Simulation summary

[r²SCAN] K2AlF6, (10-10) film, about 10 Å thick (on the ordered crystal's own axes), with Na for the outermost K: DOS near EF (about ±0.2 eV) = 1.324 states/eV per atom
[GGA-PBEsol] Sr4Ti2MoRuO12 (I4/mmm, no. 139) (remark: doubtful): directional harmonic mean hole mass ⟨1/mh*⟩⁻¹ = 3.050 mₑ